Computed values

r2SCAN+rVV10 gives amorphous B-N-Si (26 at.% N and 21 at.% Si, balance B, mass density 2.115 g cm⁻³) (remark: a learned potential made the glass) a Cahill minimum lattice thermal conductivity at 300 K of 1.5 W/m·K, a Cahill-Pohl minimum thermal conductivity at high temperature of 2.1 W/m·K, a longitudinal sound velocity of 9.32 km/s and a transverse sound velocity v$_t$ of 5.40 km/s. r2SCAN+rVV10 predicts that amorphous Si86P14 oxide (remark: a learned potential made the glass; the cells have voids) has a Cahill minimum lattice thermal conductivity at 300 K of 0.98 W/m·K, a Cahill-Pohl minimum thermal conductivity at high temperature of 1.1 W/m·K, a longitudinal sound velocity of 5.54 km/s and a transverse sound velocity v$_t$ of 3.36 km/s. r2SCAN+rVV10 predicts that amorphous In91Mg9 oxide (remark: a learned potential made the glass) has a Cahill minimum lattice thermal conductivity at 300 K of 0.93 W/m·K, a Cahill-Pohl minimum thermal conductivity at high temperature of 1.0 W/m·K, a longitudinal sound velocity of 5.19 km/s and a transverse sound velocity v$_t$ of 2.59 km/s. r2SCAN+rVV10 predicts that amorphous silicon aluminum oxynitride (Al/(Si+Al) = 0.33, N/(N+O) = 0.39) (remark: a learned potential made the glass) has a Cahill minimum lattice thermal conductivity at 300 K of 1.4 W/m·K, a Cahill-Pohl minimum thermal conductivity at high temperature of 1.9 W/m·K, a longitudinal sound velocity of 8.20 km/s and a transverse sound velocity v$_t$ of 4.72 km/s. r2SCAN+rVV10 gives amorphous S$_{0.84}$Sb$_{0.16}$ (remark: a learned potential made the glass; its conductivities tend to be high) a Cahill minimum lattice thermal conductivity at 300 K of 0.31 W/m·K, a Cahill-Pohl minimum thermal conductivity at high temperature of 0.32 W/m·K, a longitudinal sound velocity of 2.48 km/s and a transverse sound velocity v$_t$ of 1.33 km/s. r2SCAN+rVV10 gives amorphous Zr$_{0.69}$Si$_{0.25}$Hf$_{0.06}$O$_2$ (remark: a learned potential made the glass) a Cahill minimum lattice thermal conductivity at 300 K of 1.1 W/m·K, a Cahill-Pohl minimum thermal conductivity at high temperature of 1.2 W/m·K, a longitudinal sound velocity of 5.79 km/s and a transverse sound velocity v$_t$ of 3.04 km/s. r2SCAN+rVV10 predicts that amorphous As$_{0.43}$Te$_{0.32}$Se$_{0.25}$ (remark: a learned potential made the glass; its conductivities tend to be high) has a Cahill minimum lattice thermal conductivity at 300 K of 0.25 W/m·K, a Cahill-Pohl minimum thermal conductivity at high temperature of 0.26 W/m·K, a longitudinal sound velocity of 2.19 km/s and a transverse sound velocity v$_t$ of 1.16 km/s. r2SCAN+rVV10 gives amorphous silicon zirconium oxynitride (Zr/(Si+Zr) = 0.24, N/(N+O) = 0.25) (remark: a learned potential made the glass) a Cahill minimum lattice thermal conductivity at 300 K of 1.1 W/m·K, a Cahill-Pohl minimum thermal conductivity at high temperature of 1.3 W/m·K, a longitudinal sound velocity of 6.35 km/s and a transverse sound velocity v$_t$ of 3.61 km/s. r2SCAN+rVV10 gives amorphous Zr$_{0.52}$Ba$_{0.33}$Hf$_{0.15}$O$_{1.67}$ (remark: a learned potential made the glass) a Cahill minimum lattice thermal conductivity at 300 K of 0.77 W/m·K, a Cahill-Pohl minimum thermal conductivity at high temperature of 0.84 W/m·K, a longitudinal sound velocity of 4.61 km/s and a transverse sound velocity v$_t$ of 2.38 km/s. r2SCAN+rVV10 gives amorphous Hf$_{0.85}$Al$_{0.15}$O$_{1.93}$ (remark: a learned potential made the glass) a Cahill minimum lattice thermal conductivity at 300 K of 0.97 W/m·K, a Cahill-Pohl minimum thermal conductivity at high temperature of 1.1 W/m·K, a longitudinal sound velocity of 5.01 km/s and a transverse sound velocity v$_t$ of 2.63 km/s. r2SCAN+rVV10 predicts that amorphous As31Ge28Se25Te16 (remark: a learned potential made the glass; its conductivities tend to be high) has a Cahill minimum lattice thermal conductivity at 300 K of 0.31 W/m·K, a Cahill-Pohl minimum thermal conductivity at high temperature of 0.32 W/m·K, a longitudinal sound velocity of 2.57 km/s and a transverse sound velocity v$_t$ of 1.42 km/s. r2SCAN+rVV10 gives amorphous silicon aluminum oxynitride (Al/(Si+Al) = 0.07, N/(N+O) = 0.72) (remark: a learned potential made the glass) a Cahill minimum lattice thermal conductivity at 300 K of 1.5 W/m·K, a Cahill-Pohl minimum thermal conductivity at high temperature of 2.2 W/m·K, a longitudinal sound velocity of 9.32 km/s and a transverse sound velocity v$_t$ of 5.38 km/s.